Calculated properties

formula & space group & theory & formation energy per atom [eV atom⁻¹] \\
\hline
Al$_2$AsSb & P3m1, No. 156 & SCAN & -0.37 \\
silver plumbite & C2/c, No. 15 & SevenNet-0 (machine-learned potential) & -0.57 \\
In$_2$AlSb$_3$ & C222, No. 21 & PET-OMat-S (machine-learned potential) & -0.12 \\
Ti$_2$TaCo$_6$Al$_3$ & Pmm2, No. 25 & MACE-MPA-0 (machine-learned potential) & -0.35 \\